According to HSE, interstitial H near the SiO2/Si0.75Ge0.25(110) interface, with the Si0.75Ge0.25 strained to Si (2.2 Å into the Si0.75Ge0.25 from interface 1, bonded to 2 Si at charge +1, bonded to 1 Si at charge -1) (remark: one site in one model; shallow levels aren't counted) has a charge state with minimum formation energy at the Si0.75Ge0.25 VBM of 1 e and a lowest-energy charge state with the Fermi level at the Si0.75Ge0.25 CBM of -1 e. According to r²SCAN, a Si vacancy with added 2 H near the interface of pseudomorphic Si0.75Ge0.25 on Si(001) (3.4 Å into the Si from interface 1) (remark: one site in one model; shallow levels aren't counted) has a charge state with minimum formation energy at the Si0.75Ge0.25 VBM of 0.00 e and a lowest-energy charge state with the Fermi level at the Si0.75Ge0.25 CBM of -1 e.